First-principles data

When Pd7Sc (space group Fm-3m) is calculated with DFT-r2SCAN, the calculated band gap is 0.00 eV. When InAlTe3 (space group Cm) is calculated with r²SCAN+rVV10, the calculated band gap is 0.89 eV. We ran DFT-HSE06 on Al2Te4V (space group P-3m1) and found that its calculated band gap is 1.26 eV. We ran DFT-r2SCAN on As4BeMgSi2 (space group I-4) and found that its calculated band gap is 1.48 eV.